Calculated properties

compound, space group, functional, result
Rb2TlAs, P21/m, r2SCAN+rVV10, minimum Tl–As interatomic distance 2.81 angstrom; minimum Rb–As interatomic distance 3.51 angstrom
Ba2Ga3Rh, #194, r2SCAN, mean Bader charge on barium atoms 1.11 e; mean Bader charge on rhodium atoms -1.02 e; mean Bader charge on gallium atoms -0.40 e
Ti3CuC, Cmcm, r2SCAN, imaginary part of the dielectric constant due to interband transitions at 0.5 eV 59; imaginary part of the dielectric constant due to interband transitions at 0.75 eV 43; imaginary part of the dielectric constant due to interband transitions at 1 eV 40; imaginary part of the dielectric constant due to interband transitions at 1.25 eV 35; imaginary part of the dielectric constant due to interband transitions at 1.5 eV 26; imaginary part of the dielectric constant due to interband transitions at 2 eV 13
AsAuSe4Tl2, #5, r2SCAN+rVV10, Tl 6s electron count per atom (filled states) 1.9; centroid of the occupied Tl 6s PDOS (E_VBM = 0) -4.64 eV; Tl 6p electron count per atom (filled states) 1.0; Au 5d electron count per atom (filled states) 9.6; centroid of the occupied Au 5d PDOS (E_VBM = 0) -3.61 eV; As 4s electron count per atom (filled states) 1.5
AgCaY2, #99, r2SCAN, D(EF) 0.51 per eV per atom
Cd2CsPb2Rb3, #6, HSE06, calculated band gap Eg 0.40 eV
CaLa3Mn4O12, Pm, r2SCAN+U, La 5d electron count per atom (filled states) 1.1; mean energy of the filled lanthanum 5d states measured from the Fermi level -4.34 eV; La 4f electron count per atom (filled states) 0.2; mean energy of the filled lanthanum 4f states measured from the Fermi level -3.38 eV; Mn 3d electron count per atom (filled states) 4.9; mean energy of the filled manganese 3d states measured from the Fermi level -4.52 eV
FrGaSeS, P-1, r2SCAN+rVV10 shifted to the HSE06 gap, direct absorption onset at α = 1 μm⁻¹ 3.71 eV; calculated blueshift of the absorption onset from the bandgap 0.10 eV; direct absorption onset at α = 10 μm⁻¹ 4.28 eV; direct absorption coefficient at 589 nm 0.00 per μm; ideal solar cell efficiency for a 0.5 μm thick absorber with direct absorption only 0.6 %
Fe3Sc2Si, #166, r2SCAN, largest spin magnetic moment in an atom-centered sphere 2.35 μB
Br3IIn4, #65, r2SCAN+rVV10 shifted to the HSE06 gap, na(589 nm) 2.88; refractive index along the b axis at 589 nm 2.88; real part of the refractive index for E ∥ c at 589 nm 2.90
Cd3F6S2Sn, #12, r2SCAN + spin-orbit coupling, r2SCAN gap with SOC 2.31 eV
Rb2TcCl6, I4/mmm, r2SCAN+rVV10, ab-plane effective electron mass 1.6 m_e